{"compound": "Ir", "space_group": "Fm3̄m", "system": "C-F pair (interstitial C and F off-centre on a vacant Ir site), 108-site supercell, 3.89 Å apart, sharing no host neighbours, C beside 6 Ir, F beside 3 Ir", "method": "PBEsol on rescaled r2SCAN geometries", "remark": "not checked against measurements; may include binding to the vacancy beside F; the interaction reaches far, so further shells and periodic images may matter", "binding energy (positive for attraction) [eV]": 0.427}
{"compound": "one Ca atom on an ideal, vacancy-free GaS ML membrane (freestanding)", "method": "RPBE on r2SCAN+rVV10 geometries", "remark": "the same calculation in r2SCAN+rVV10 missed its lab check", "binding energy at the most stable site, relative to the free atom (positive = bound) [eV]": 1.11, "saddle-point energy for permeation relative to the free atom [eV]": 1.69}
{"compound": "one Sc atom on free-standing monolayer 1H-TaS2 with O in place of one S of the upper face", "method": "RPBE on rev-vdW-DF2 geometries", "remark": "the same calculation in r2SCAN+rVV10 missed its lab check", "binding energy at the most stable site, relative to the free atom (positive = bound) [eV]": 6.17, "saddle-point energy for permeation relative to the free atom [eV]": -2.38, "most favorable site energy, adatom on the perfect sheet as reference [eV]": -0.51, "transition-state energy for passing through the sheet, relative to an adatom on the pristine sheet [eV]": 3.28}
{"compound": "one C atom on free-standing monolayer 1H-WS2 with two S vacancies, one in each face and as close as they can be", "method": "rev-vdW-DF2 on r2SCAN+rVV10 geometries", "remark": "barely checked against measurements", "binding energy at the most stable site (relative to the free atom, positive if bound) [eV]": 7.98, "lowest-energy-site energy relative to adsorption on the pristine layer [eV]": -6.13}
{"compound": "Mo", "space_group": "Im3̄m", "system": "Cl-S pair (Cl on Mo's site and S on Mo's site), 108-site supercell, 3.09 Å apart, on lattice sites 3.15 Å apart, sharing no host neighbours", "method": "r2SCAN", "remark": "this method missed its lab check on indium's pairs in Cu and Ag", "binding energy (positive for attraction) [eV]": 0.694}
{"compound": "Ru", "space_group": "P6₃/mmc", "system": "Cl-O pair (Cl off-centre on a vacant Ru site and interstitial O), 96-site supercell, 4.22 Å apart, sharing 1 host neighbour, Cl beside 4 Ru, O beside 4 Ru", "method": "RPBE on rescaled r2SCAN geometries", "remark": "not checked against measurements; may include binding to the vacancy beside Cl; the interaction reaches far, so further shells and periodic images may matter", "binding energy (positive for attraction) [eV]": 0.198}
{"compound": "one V atom on an unsupported 1H-MoS₂ monolayer in which a single Mo is replaced with Nb", "method": "RPBE on r2SCAN+rVV10 geometries", "remark": "the same calculation in r2SCAN+rVV10 missed its lab check", "binding energy at the most stable site, relative to the free atom (positive = bound) [eV]": 3.26, "saddle-point energy for permeation relative to the free atom [eV]": 0.26, "most favorable site energy, adatom on the perfect sheet as reference [eV]": -1.24, "transition-state energy for passing through the sheet, relative to an adatom on the pristine sheet [eV]": 2.28}
{"compound": "Cl (one atom) on suspended graphene containing a divacancy", "method": "RPBE-D3(0) on r2SCAN+rVV10 geometries", "remark": "barely checked against measurements", "binding energy at the most stable site (relative to the free atom, positive if bound) [eV]": 1.32, "adsorption energy vs ½ Cl₂ at the lowest-energy site [eV]": -0.02, "lowest-energy-site energy relative to adsorption on the pristine layer [eV]": -0.33}
{"compound": "free-standing defect-free H-phase MoS₂ monolayer with one Ta adatom, at 6% biaxial tensile strain", "method": "r2SCAN+rVV10", "remark": "this method missed its lab check", "binding energy at the most stable site, relative to the free atom (positive = bound) [eV]": 6.81, "E_f at the lowest-energy site (μ_Ta = bulk Ta) [eV]": 1.49}
{"compound": "isolated Mo atom on defective free-standing ML 1H-MoTe₂ (one V_Te, upper Te sublayer)", "method": "r2SCAN+rVV10", "remark": "this method missed its lab check", "binding energy at the most stable site, relative to the free atom (positive = bound) [eV]": 4.48, "saddle-point energy for permeation relative to the free atom [eV]": -2.20, "E_f at the lowest-energy site (μ_Mo = bulk Mo) [eV]": 1.51, "E_f of the penetration transition state (μ_Mo = bulk Mo) [eV]": 3.79, "most favorable site energy, adatom on the perfect sheet as reference [eV]": -3.44, "transition-state energy for passing through the sheet, relative to an adatom on the pristine sheet [eV]": -1.16}
{"compound": "one Br atom on unsupported pristine monolayer WSe₂ in the 1H phase", "method": "RPBE-D3(0) on r2SCAN+rVV10 geometries", "remark": "barely checked against measurements", "binding energy at the most stable site (relative to the free atom, positive if bound) [eV]": 0.89, "adsorption energy vs ½ Br₂ at the lowest-energy site [eV]": 0.22}
{"compound": "isolated Re atom on defective free-standing ML 1H-MoTe₂ (one V_Te, upper Te sublayer)", "method": "r2SCAN+rVV10", "remark": "this method missed its lab check", "binding energy at the most stable site, relative to the free atom (positive = bound) [eV]": 5.95, "E_f at the lowest-energy site (μ_Re = bulk Re) [eV]": 2.01, "most favorable site energy, adatom on the perfect sheet as reference [eV]": -4.46}